According to a test of r²SCAN+rVV10's magnetic order (no splitting calculated), BaRuCl6 (R-3m, rhombohedral) has a mean altermagnetic spin-splitting energy calculated with the HSE06 hybrid functional of 0.000 eV.
At the a study of an altermagnet's splitting in HSE06 (with r²SCAN+U's k-mesh correction) level, Cr2O(PO4) (C2/c, monoclinic) shows a mean altermagnetic spin-splitting energy calculated with the HSE06 hybrid functional of 0.057 eV.
At the a test of r²SCAN+U+rVV10's magnetic order (no splitting calculated) level, CsMo2Br6Cl (I4_1/amd, tetragonal) shows a mean altermagnetic spin-splitting energy calculated with the HSE06 hybrid functional of 0.000 eV.
At the a study of an altermagnet's splitting in HSE06 (with r²SCAN's k-mesh correction) level, BaRu2O5Cl2 (C2, monoclinic) shows a mean altermagnetic spin-splitting energy calculated with the HSE06 hybrid functional of 0.064 eV.
At the a study of an altermagnet's splitting in HSE06 (with r²SCAN+U's k-mesh correction) level, CoOF (Pmn2_1, orthorhombic) (remark: from a coarse k-mesh) shows a mean altermagnetic spin-splitting energy calculated with the HSE06 hybrid functional of 0.065 eV.
At the a test of r²SCAN+U's magnetic order (no splitting calculated) level, CdCrF5 (C2/c, monoclinic) shows a mean altermagnetic spin-splitting energy calculated with the HSE06 hybrid functional of 0.000 eV.
According to a test of r²SCAN+U's magnetic order (no splitting calculated), FeVO3F (Cc, monoclinic) has a mean altermagnetic spin-splitting energy calculated with the HSE06 hybrid functional of 0.000 eV.
At the a study of an altermagnet's splitting in HSE06 (with r²SCAN's k-mesh correction) level, PdF2 (Pa-3) (remark: from a coarse k-mesh) shows a mean altermagnetic spin-splitting energy calculated with the HSE06 hybrid functional of 0.042 eV.
According to a study of an altermagnet's splitting in HSE06 (with r²SCAN's k-mesh correction), Mg3Ni2O6 (C2, monoclinic) (remark: from a coarse k-mesh) has a mean altermagnetic spin-splitting energy calculated with the HSE06 hybrid functional of 0.061 eV.
According to a test of r²SCAN's magnetic order (no splitting calculated), Fe(OH)2F (C2221) has a mean altermagnetic spin-splitting energy calculated with the HSE06 hybrid functional of 0.000 eV.
At the a study of an altermagnet's splitting in HSE06 (with r²SCAN+U+rVV10's k-mesh correction) level, Cs2Cr2Cl5F (Cc) shows a mean altermagnetic spin-splitting energy calculated with the HSE06 hybrid functional of 0.089 eV.
At the a study of an altermagnet's splitting in HSE06 (with r²SCAN's k-mesh correction) level, Co2Ge3S8 (I-4, tetragonal) shows a mean altermagnetic spin-splitting energy calculated with the HSE06 hybrid functional of 0.096 eV.